Simulation summary

Within r2SCAN meta-GGA, the CoFe7(110) surface (Im-3m) (outermost layer 4 Fe, subsurface Fe3Co and, on the other side, outermost layer Fe3Co, subsurface 4 Fe) is found to have a mean surface energy of 2.56 J/m² and a mean tensile surface stress averaged over directions of 2.3 N/m. the In3ZnAsTe4(2-10) surface (P1) (outermost layer Te, subsurface ZnIn3AsTe3 and, on the other side, outermost layer ZnIn3AsTe3, subsurface Te) was studied in r²SCAN+rVV10, where its mean surface energy equals 0.52 J/m², its filled surface states above valence top equals 0.24 eV and its mean tensile surface stress averaged over directions equals 0.2 N/m.